Calculations on a surface In atom (bonded to 5 O, and to F of the adsorbate; 1.0 Å below the adsorbate-free surface's top heavy atom; one of 4 alike) beside reacted NF3 (split into NO (with O from the slab, on O) and 3 × F (on In)) on clean In$_{2}$O$_{3}$(111) (bixbyite, space group Ia-3) (adsorption density 0.56 nm⁻²) with r2SCAN ΔSCF on r2SCAN+rVV10 geometries (remark: its lab check passed, but had no case like this; other products may be lower) yield an In 3d5/2 core-level shift with respect to the substrate line of 0.35 eV, an In 3d5/2 CLS in the initial-state approximation, relative to the substrate peak of 0.15 eV and a final-state contribution to the In 3d5/2 core-level shift relative to the substrate peak of 0.20 eV.